First-principles data

formula & symmetry & system & theory & remark & result \\
\hline
4H-carborundum & - & Ta at an interstitial site, spin-polarized, total moment 1 μB at charge state 0 and 0 μB at charge state -1 & HISS & such values missed their lab check & reorganization energy in charge state 0, from the optimized geometry of charge state -1 0.46 eV; Huang-Rhys parameter for charge state 0, from the relaxed geometry of charge state -1 8.7; energy of the effective phonon mode at charge 0, 1D configuration coordinate for the 0/-1 transition 47 meV; reorganization energy in charge state -1, from the optimized geometry of charge state 0 0.42 eV; Huang-Rhys parameter for charge state -1, from the relaxed geometry of charge state 0 7.4; energy of the effective phonon mode at charge -1, 1D configuration coordinate for the 0/-1 transition 49 meV \\
monoclinic hafnium dioxide & P2₁/c, monoclinic & As at the Hf position, spin-polarized, total moment 0 μB at charge state -3 and 1 μB at charge state -4 & HSE06 hybrid DFT & one charge is never the lowest (negative U); the same atoms are lower as another defect; a lower electronic state was found; it has rearranged away from the named sites; from an extrapolated curve; such values missed their lab check & reorganization energy in charge state -4, from the optimized geometry of charge state -3 3.38 eV \\